Ba3Sr3P3ICl2 [Cm], -1.2% biaxial strain in the (001) plane by HSE06 -> lowest optical phonon at the zone centre (negative if imaginary) 56.20 cm⁻¹
orthorhombic Rb3K3OTe2 [Fmm2, No. 42] by MACE-MPA-0 (machine-learned potential) -> highest zone-centre vibration of the computed cell 304.3 cm⁻¹, energy of mixing from Rb6OTe2 and K6OTe2 in the Fm-3m structure 7.405 meV/atom
cubic CsCaBr3, +1% axial strain in the [001] direction by PBE0 -> calculated band gap 6.37 eV
tetragonal Ba2AuInO4 [P4/mmm, No. 123] by HSE03 -> calculated smallest direct gap 3.014 eV, median energy of the optical transitions 8.258 eV
CdHgZn5Te7 [R3m] by MACE-MPA-0+D3(BJ) (machine-learned potential) -> elastic constant C44 14.01 GPa, Poisson's ratio (Hill average) 0.345, longitudinal speed of sound in a polycrystal 3.435 km/s, transverse speed of sound in a polycrystal 1.671 km/s, elastic Debye temperature 179.1 K
orthorhombic Ga3Al3P4As2 [Pmm2, No. 25] by GGA-PBEsol -> longitudinal speed of sound in a polycrystal 6.205 km/s, transverse speed of sound in a polycrystal 3.540 km/s, elastic Debye temperature 424.1 K
SnSi13 [R3m], on the lattice of GeSi13 by rVV10 -> density of states within about 0.4 eV of the Fermi level 0.081 states/eV per atom
orthorhombic RuAsP [Pmn21, No. 31], +2% (001) biaxial strain by TPSS -> calculated smallest direct gap 0.852 eV
ilmenite-type NiTiO3, +1.5% axial strain in the [1-100] direction by r²SCAN (remark: not the ground state) -> lowest optical phonon at the zone centre (negative if imaginary) 192.9 cm⁻¹
cubic TiSeTe [F-43m, No. 216] by PET-OMAD-S (machine-learned potential) -> shear modulus (Hill average) 16.87 GPa, Young's modulus (Hill average) 45.07 GPa, elastic constant C11 66.72 GPa, elastic constant C12 35.15 GPa, elastic constant C44 17.64 GPa, Poisson's ratio (Hill average) 0.336
trigonal ZrMoSe3Te [P3m1, No. 156] by r²SCAN+rVV10 -> formation energy -0.84 eV per atom
B2NP [I-42d], +2% uniaxial strain along [100] by GFN1-xTB (tight binding) -> volume 8.8 Å³ per atom
Ag2HgSnS2TeSe [P1] by TASK -> calculated smallest direct gap 0.488 eV
tetragonal NbMnPt2 [I4/mmm, No. 139] by r²SCAN (remark: not the ground state) -> formation energy -0.68 eV per atom
orthorhombic ordered Cd0.25Hg0.75Te0.25S0.25Se0.5 [Amm2, No. 38] by SevenNet-0 (machine-learned potential) -> volume 31.2 Å³ per atom
hexagonal BaAu2 [P6/mmm, No. 191], constrained to the BaCu2 lattice by LDA -> calculated band gap 0.00 eV